Crystal  System  Theory  Remark  Result
non-crystalline In-Ga oxide of metal composition In:Ga = 1:5  Ga atom (bonded to 5 O at 1.85 to 2.03 Å), defect-free, quenched sample 6  LAK on r²SCAN geometries  such values missed their lab check; a learned potential made the glass  ⁷¹Ga quadrupole coupling C_Q (eQV_zz/h) 11.4 MHz
non-crystalline Ga-Zn oxide of metal composition Ga:Zn = 2:1  Ga atom (bonded to 4 O; 3.86 Å from the defect) at interstitial H (charge -1; as a hydroxyl; nearest metals Zn at 2.3 Å, Ga at 2.4 Å, Zn at 2.9 Å, Ga at 2.9 Å and Ga at 3.1 Å)  HSE06 on r²SCAN geometries  such values missed their lab check; a learned potential made the glass; metals trap two of the electrons; includes a lasting rearrangement of the glass; the sign means little, as η is near 1  ⁷¹Ga quadrupole coupling C_Q (eQV_zz/h) 15.6 MHz
non-crystalline In-Ga oxide of metal composition In:Ga = 1:2  Ga atom (bonded to 4 O; 3.56 Å from the defect) at interstitial H (charge -1; as a hydroxyl; nearest metals Ga at 2.4 Å, Ga at 2.5 Å, Ga at 2.7 Å, Ga at 2.8 Å and In at 3.2 Å)  HSE06 on r²SCAN geometries  such values missed their lab check; a learned potential made the glass; it may ionize in a larger cell; metals trap two of the electrons, and in HSE06 such forms are almost never as stable as charge +1  ⁷¹Ga quadrupole coupling C_Q (eQV_zz/h) -28.9 MHz
non-crystalline In-Ga oxide of metal composition In:Ga = 2:1  Ga atom (bonded to 4 O; 3.82 Å from the defect) at an O vacancy (charge +2; the missing O was bonded to 3 In; nearest metals In at 1.8 Å, In at 2.1 Å, In at 2.5 Å, In at 3.3 Å and Ga at 3.3 Å)  LAK on r²SCAN geometries  such values missed their lab check; a learned potential made the glass; includes a lasting rearrangement of the glass  ⁷¹Ga quadrupole coupling C_Q (eQV_zz/h) 26.9 MHz
non-crystalline Ga-Zn oxide of metal composition Ga:Zn = 5:1  Ga atom (bonded to 5 O; 3.89 Å from the defect) at interstitial H (charge -1; as H on metal; nearest metals Ga at 1.6 Å, Zn at 1.9 Å, Ga at 3.0 Å, Ga at 3.2 Å and Ga at 3.2 Å)  DFT-r2SCAN  such values missed their lab check; a learned potential made the glass; usually not the lowest form at this charge  ⁷¹Ga quadrupole coupling C_Q (eQV_zz/h) -21.0 MHz; EFG tensor asymmetry 0.53
glassy Ga₂O₃  Ga atom (bonded to 6 O; 3.82 Å from the defect) at an O vacancy holding one H (charge +1; as H on metal; the missing O was bonded to 3 Ga; nearest metals Ga at 1.7 Å, Ga at 1.9 Å, Ga at 2.8 Å, Ga at 2.9 Å and Ga at 3.2 Å)  LAK on r²SCAN geometries  such values missed their lab check; a learned potential made the glass  ⁷¹Ga quadrupole coupling C_Q (eQV_zz/h) 21.4 MHz
amorphous In-Ga-Zn-O (In:Ga:Zn = 3:2:1)  Ga atom (bonded to 4 O; 2.60 Å from the defect) at an O vacancy (charge 0; the missing O was bonded to 1 In, 1 Ga and 1 Zn; nearest metals Zn at 2.1 Å, In at 2.3 Å, Ga at 2.5 Å, Ga at 2.6 Å and Zn at 3.2 Å)  HSE06 on r²SCAN geometries  such values missed their lab check; a learned potential made the glass  ⁷¹Ga quadrupole coupling C_Q (eQV_zz/h) -26.0 MHz
amorphous In-Ga-Zn-O (In:Ga:Zn = 2:3:1)  Ga atom (neighbours O at 1.84, 1.90 and 1.91 Å; H at 1.53 Å; nearest metal Ga at 2.87 Å; 1.53 Å from the defect) at an O vacancy with one H 3.9 Å away (charge -1; as H on metal; the missing O was bonded to 1 In, 2 Ga and 1 Zn; the metals nearest to the vacant site are Zn at 1.5 Å, Ga at 1.8 Å, Ga at 2.1 Å, Zn at 2.6 Å and In at 3.6 Å)  LAK on r²SCAN geometries  such values missed their lab check; a learned potential made the glass; metals trap two of the electrons, and in HSE06 such forms are almost never as stable as charge +1  ⁷¹Ga quadrupole coupling C_Q (eQV_zz/h) -37.7 MHz; EFG tensor asymmetry 0.80